DFT results

compound, space group, theory, r2SCAN high-frequency relative permittivity
CaLa2ZrO6, R3, r²SCAN, 4.20
K2P3, Fmmm, r²SCAN, 4.60
MgF2·5H2O, C2/c, r²SCAN, 2.13
RbAlW2O8, P-1, r²SCAN, 3.16